Computed values

r2SCAN+rVV10 gives perovskite BaZrO3 with 4 Ca for Ba in 8 formula units (one quasi-random cell, stress-free, space group Pm) (remark: not checked against measurements) a largest Ca displacement magnitude u_max from ideal positions of 0.48 Å and a largest Zr displacement magnitude u_max from ideal positions of 0.15 Å.